Calculated properties

Crystal & System & Method & Remark & Isotropic 27Al hyperfine splitting constant of the atom bearing the most spin density, in the +1 charge state [MHz] \\
\hline
an O vacancy near the interface of amorphous Al2O3 on monolayer WSe2 & 1.7 Å into the amorphous Al2O3 from interface 1, at a site bonded to 3 Al & HSE06+D3(BJ) & one site in one model; this method missed its lab check & 343.8 \\
an O vacancy near the interface of Al2O3 on In-terminated InP(001) & 4.6 Å into the amorphous Al2O3 from interface 1, the upper cation-terminated (001) face of InP against Al2O3, at a site bonded to 3 Al & HSE & one site in one model; a charge may be bound only by the small cell; this method missed its lab check & 1125.3 \\
O vacancy in the near-interface region of amorphous Al2O3 on a single MoS2 layer & within a-Al2O3, 6.2 Å beyond interface 1, first shell of 3 Al & HSE06+D3(BJ) & one site in one model; this method missed its lab check & 564.0 \\